Simulation summary

1. surface-hydroxylated m-HfO<sub>2</sub>(-111) (2.3 OH_t and 2.3 OH_br per nm²), surface Hf atom (bonded to 6 O, and to N of the adsorbate; 1.8 Å below the adsorbate-free surface's top heavy atom) beside intact adsorbed 1,2,4-triazole, adsorbate coverage of 0.76 per nm²: r²SCAN ΔSCF on r²SCAN+rVV10 geometries (remark: its lab check passed, but had no case like this; less sure for a transition metal in a compound) Hf 4f7/2 binding energy shift relative to the substrate peak 0.11 eV, Hf 4f7/2 CLS in the initial-state approximation, relative to the substrate peak 0.06 eV, final-state contribution to the Hf 4f7/2 core-level shift relative to the substrate peak 0.05 eV
2. α-cristobalite SiO<sub>2</sub>(101) with 4.9 Q³ silanols/nm², Hf atom (in CHCl2HfO2; bonded to 2 O and 2 Cl, and to 2 O of the surface) of the adsorbed product of the step O-HfCl3* + HCOOH → O-HfCl2(O2CH)* + HCl (earlier: HfCl4 binds at O-H and loses Cl as HCl), adsorbate coverage of 0.61 per nm²: HSE06 ΔSCF on r²SCAN+rVV10 geometries (remark: not checked against measurements; the product may have lower forms; less sure for a transition metal in a compound) hafnium 4f7/2 core-electron binding energy shift (ΔCEBE) from Hf bonded to 4 Cl in gaseous HfCl<sub>4</sub> -0.86 eV
3. Si(100)-(2×1), with one H on each dimer atom, Hf atom (in HfI3; bonded to 3 I, and to Si of the surface) of the adsorbed product of the step Si-H* + HfI4 → Si-HfI3* + HI, coverage 0.85 per nm²: PBEsol ΔSCF on r²SCAN+rVV10 geometries (remark: not checked against measurements; the product may have lower forms; less sure, as electrons probably drifted into a level that the hole pulls down; less sure for a transition metal in a compound) hafnium 4f7/2 core-electron binding energy shift (ΔCEBE) from Hf bonded to 4 I in gaseous HfI<sub>4</sub> -1.91 eV
4. OH-terminated amorphous Al<sub>2</sub>O<sub>3</sub> (7.2 OH nm⁻²), Hf atom (bonded to 4 Br, and to 3 O of the surface) of intact adsorbed HfBr4, adsorbate coverage of 0.90 per nm²: r²SCAN ΔSCF on r²SCAN+rVV10 geometries (remark: not checked against measurements; one small patch, and a learned potential made the glass; the surface is metastable, as it has a lower form; a bond of the surface opens; less sure for a transition metal in a compound) hafnium 4f7/2 core-electron binding energy shift (ΔCEBE) from Hf bonded to 4 Br in gaseous HfBr<sub>4</sub> -1.77 eV, initial-state Hf 4f7/2 chemical shift referenced to Hf bonded to 4 Br atoms in the free HfBr<sub>4</sub> molecule -0.93 eV, final-state component ΔE<sub>final</sub> of the Hf 4f7/2 shift from Hf bonded to 4 Br in HfBr<sub>4</sub> gas -0.84 eV
5. clean (110) surface of tungsten, Hf atom (in C6H18HfN3; bonded to 3 N, and to 2 W of the surface) of the adsorbed product of the step Hf(NMe2)4 → Hf(NMe2)3* + NMe2*, adsorbate coverage of 0.88 per nm²: PBEsol ΔSCF on r²SCAN+rVV10 geometries (remark: not checked against measurements; the product may have lower forms; less sure for a transition metal in a compound) core-level Hf 4f7/2 binding-energy shift (relative to Hf bonded to 4 N in gaseous Hf(NMe2)4, after adding the adsorbate-free surface's work function) -0.30 eV
6. clean (111) surface of aluminum, Hf atom (in Cl3Hf; bonded to 3 Cl, and to 3 Al of the surface) of the adsorbed product of the step HfCl4 → HfCl3* + Cl*, adsorbate coverage of 0.91 per nm²: RPBE ΔSCF on r²SCAN+rVV10 geometries (remark: not checked against measurements; the product may have lower forms; less sure for a transition metal in a compound) Hf 4f7/2 binding energy shift relative to Hf bonded to 4 Cl in gas-phase HfCl<sub>4</sub>, with the work function of the adsorbate-free surface added -4.19 eV
7. partially F-terminated AlN(0001) (three F to every four top Al atoms), Hf atom (bonded to 4 Cl, and to 2 F of the surface) of intact adsorbed HfCl4, adsorbate coverage of 1.00 per nm²: HSE06 ΔSCF on r²SCAN+rVV10 geometries (remark: not checked against measurements; the slab has an unscreened polarization field; a bond of the surface opens; less sure for a transition metal in a compound) hafnium 4f7/2 core-electron binding energy shift (ΔCEBE) from Hf bonded to 4 Cl in gaseous HfCl<sub>4</sub> -0.24 eV
8. (0001)-oriented β-Si<sub>3</sub>N<sub>4</sub> with surface concentrations of 6.0 × 10¹⁴ NH<sub>2</sub>/cm² and 6.0 × 10¹⁴ NH/cm², Hf atom (in H6HfN3; bonded to 3 N, and to 3 N of the surface) of the adsorbed product of the step N-HfCl(NH2)2* + NH3 → N-Hf(NH2)3* + HCl (earlier: HfCl4 binds at N-H and loses Cl as HCl, then NH3 replaces the grafted group's Cl with NH2, releasing HCl (twice)), adsorbate coverage of 0.67 per nm²: r²SCAN ΔSCF on r²SCAN+rVV10 geometries (remark: not checked against measurements; the product may have lower forms; less sure for a transition metal in a compound) hafnium 4f7/2 core-electron binding energy shift (ΔCEBE) from Hf bonded to 4 Cl in gaseous HfCl<sub>4</sub> -5.06 eV, initial-state Hf 4f7/2 chemical shift referenced to Hf bonded to 4 Cl atoms in the free HfCl<sub>4</sub> molecule -3.99 eV, final-state component ΔE<sub>final</sub> of the Hf 4f7/2 shift from Hf bonded to 4 Cl in HfCl<sub>4</sub> gas -1.07 eV